hybrid DFT (HSE06) predicts that oxygen replacing nitrogen adjacent to hydrogen at an interstitial site in BN in F-43m (charge +1, spin 1/2, about C3v symmetry, nucleus: B with 4 N at 1.54 to 1.57 Å, 3.32 Å from the atom with the most spin, mean of 3 alike) (remark: this charge is never the stable one; in a test radical the isotropic part was over 25% off the all-electron value) has an a_iso(¹¹B) of 14.6 MHz and an A_dip(¹¹B) (A∥ = A_iso + 2A_dip) of 1.89 MHz.